r2SCAN+rVV10 predicts that amorphous Si89Al11 oxynitride with 65% N (remark: a learned potential made the glass) has a material density of 2.934 g/cm³, a modulus of elasticity in tension of 201 GPa, an average cation coordination of 4.02, a mean bond distance of 1.726 Å and a formation energy per atom (E_form) of -1.68 eV/atom.

r2SCAN+D3 gives melt-quenched amorphous germanium-selenium-sulfur (39 at.% Ge, 52.5 at.% Se and 8.5 at.% S) (remark: a learned potential made the glass) a formation energy per atom (ΔE_f) of -0.189 eV/atom.

r2SCAN+rVV10 gives amorphous Hf78Sc17Si5 oxide (remark: a learned potential made the glass) a material density of 8.302 g/cm³, a modulus of elasticity in tension of 151 GPa, an average cation coordination of 6.19, a mean bond distance of 2.090 Å and a formation energy per atom (E_form) of -3.70 eV/atom.

r2SCAN with HSE06's shift predicts that melt-quenched amorphous Hf11.4Ta9.3Nb7.7Y2.5O69.1 (remark: a learned potential made the glass) has a calculated Tauc band gap of 4.45 eV and a n at 633 nm of 2.106.

r²SCAN predicts that amorphous Zn52Sn32Ge16 oxide (remark: a learned potential made the glass) has a static dielectric constant ε_0 of 13.2.

r²SCAN predicts that amorphous Si62Mg17Y11Al10 oxynitride with 20% N (remark: a learned potential made the glass) has a static dielectric constant ε_0 of 7.65.

r2SCAN+rVV10 gives melt-quenched amorphous Ga19.6Al11.6In8.8O60 (remark: a learned potential made the glass) a material density of 5.128 g/cm³, a modulus of elasticity in tension of 129 GPa, an average cation coordination of 4.83, a mean bond distance of 1.938 Å and a formation energy per atom (E_form) of -2.30 eV/atom.

r2SCAN with HSE06's shift predicts that amorphous Sn76In11Ga8Zn5 oxide (remark: a learned potential made the glass) has a n at 633 nm of 2.063.

r2SCAN with HSE06's shift gives melt-quenched amorphous Al24.1Sr9.7Si5.1Na3.4O57.7 (remark: a learned potential made the glass) a calculated Tauc band gap of 5.28 eV and a n at 633 nm of 1.629.

r²SCAN predicts that amorphous iron-aluminum-yttrium-boron (65 at.% Fe, 16 at.% Al, 6 at.% Y and 13 at.% B) (remark: a learned potential made the glass) has a material density of 6.283 g/cm³, a mean coordination number of 12.0, a mean bond distance of 2.592 Å and a formation energy per atom (E_form) of -0.0410 eV/atom.

r2SCAN with HSE06's shift gives amorphous Al65Si35 oxynitride with 39% N (remark: a learned potential made the glass) a calculated Tauc band gap of 5.08 eV and a n at 633 nm of 1.803.

r²SCAN predicts that melt-quenched amorphous Al15Hf12.4Sc10.1O62.5 (remark: a learned potential made the glass) has a static dielectric constant ε_0 of 15.8.

r2SCAN+D3 gives amorphous Ge22Si11S44.9Te22.1 (remark: a learned potential made the glass) a formation energy per atom (ΔE_f) of -0.281 eV/atom.

r2SCAN with HSE06's shift predicts that melt-quenched amorphous Hf31La3.8Al3O42.3N19.9 (remark: a learned potential made the glass) has a calculated Tauc band gap of 3.71 eV and a n at 633 nm of 2.296.

r²SCAN gives melt-quenched amorphous HZO (Hf:Zr = 61:39) (remark: a learned potential made the glass) a static dielectric constant ε_0 of 20.6.

r2SCAN+rVV10 predicts that melt-quenched amorphous In13.6Si9.5Sn7.3Ga6.2O63.4 (remark: a learned potential made the glass) has a material density of 5.402 g/cm³, a modulus of elasticity in tension of 105 GPa, an average cation coordination of 5.09, a mean bond distance of 1.989 Å and a formation energy per atom (E_form) of -2.13 eV/atom.